| compound | system | theory | remark | result |
|---|---|---|---|---|
| clean W(110) | ordered monolayer of the carboxylic acid C11H5F17O2 (R-COOH → RCOO* + ½ H2, R = 1H,1H,2H,2H-perfluorodecyl), 2.83 molecules per nm², 1 per cell | rev-vdW-DF2 | - | number of gauche torsions along the tails, N_g 0 per cell; mean number of adsorbate–substrate bonds 2 per molecule; average O–W bond length (molecule–surface) 2.10 Å |
| clean Cu(111) | ordered monolayer of the phosphonic acid C4H11O3P (R-PO(OH)2 → RPO3H* + ½ H2, R = butyl), 4.55 molecules per nm², 1 per cell | rev-vdW-DF2 | - | number of gauche torsions along the tails, N_g 0 per cell; mean number of adsorbate–substrate bonds 3 per molecule; average O–Cu bond length (molecule–surface) 2.17 Å |
| pristine m-HfO₂(1̄11) | ordered monolayer of the carboxylic acid C9H18O2 (R-COOH → RCOO* + H*, R = octyl, H* on a surface anion), 2.29 molecules per nm², 1 per cell | rev-vdW-DF2 | - | number of gauche torsions along the tails, N_g 0 per cell; mean number of adsorbate–substrate bonds 2 per molecule; average O–Hf bond length (molecule–surface) 2.19 Å |
| adsorbate-free α-Al₂O₃(0001) | ordered monolayer of the alcohol C10H5F17O (R-OH → RO* + H*, R = 1H,1H,2H,2H-perfluorodecyl, H* on a surface anion), 2.56 molecules per nm², 1 per cell | rev-vdW-DF2 | - | number of gauche torsions along the tails, N_g 1 per cell; mean number of adsorbate–substrate bonds 2 per molecule; O(molecule)–Al(surface) bond length 1.75 Å; F(molecule)–Al(surface) bond length 2.00 Å |
| clean Ru(0001) | ordered monolayer of the thiol C11H22S (R-SH → RS* + ½ H2, R = undec-10-enyl), 4.54 molecules per nm², 2 per cell | rev-vdW-DF2 | - | number of gauche torsions along the tails, N_g 0 per cell; mean number of adsorbate–substrate bonds 3 per molecule; average S–Ru bond length (molecule–surface) 2.44 Å |
| clean Mo(110) | ordered monolayer of the carboxylic acid C19H38O2 (R-COOH → RCOO* + ½ H2, R = octadecyl), 4.77 molecules per nm², 1 per cell | rev-vdW-DF2 | a carboxylate has bent over, and binds through its carbon too | number of gauche torsions along the tails, N_g 0 per cell; mean number of adsorbate–substrate bonds 6 per molecule; average O–Mo bond length (molecule–surface) 2.19 Å; average C–Mo bond length (molecule–surface) 2.45 Å |
| unfunctionalized TiN(100) | ordered monolayer of the alkyne C14H26 (R-C≡CH → RCC* + ½ H2, R = dodecyl), 4.48 molecules per nm², 2 per cell | rev-vdW-DF2 | - | number of gauche torsions along the tails, N_g 0 per cell; mean number of adsorbate–substrate bonds 1 per molecule; average C–Ti bond length (molecule–surface) 2.07 Å |